Simulation summary

At the GGA-PBEsol level, β-Si3N4 [P63/m] (-1.5% uniaxial strain along [0001]) shows a calculated Eg^dir of 4.593 eV. Experimentally, unstrained Si3N4 (γ, spinel, Fd-3m) has a band gap of 5.05 eV.